- Zr_Ti at the (113) twin boundary in C54 TiSi2, Ti-site substitution at a distance of 1.2 Å from the boundary plane, 0.72 nm² per solute atom, lattice parameters ordered a < b < c: r2SCAN (remark: not checked against measurements) segregation energy from a substitutional site in bulk TiSi2 (negative if bound) -0.33 eV
- P replacing Ti at the bilayer graphene/C54 TiSi2(001) coincidence interface, substituting for Ti 1.6 Å from the interface plane, one solute atom per 0.59 nm², matched at 1:4 surface cells, rotated by 0.1°, graphene strained by -2.8% and -3.4%, with a the shortest axis and c the longest: r²SCAN+rVV10 (remark: not checked against measurements; an idealized interface, with no sites tried inside the graphene; the solute relaxes over 1 Å off that site) segregation energy from a substitutional site in bulk TiSi2 (negative if bound) -3.20 eV
- P_Si at the coincidence-site interface between C54 TiSi2(001) and TiN(111) terminated by N, substitutional on Si, 2.7 Å off the interface plane, area per solute 1.38 nm², surface cells matched 7:19, θ = 4.2°, ε(TiN) = -3.1% and -3.6%, a < b < c convention: r2SCAN (remark: not checked against measurements; an idealized interface, with no sites tried inside the TiN; may depend strongly on the coverage) segregation energy from a substitutional site in bulk TiSi2 (negative if bound) 0.04 eV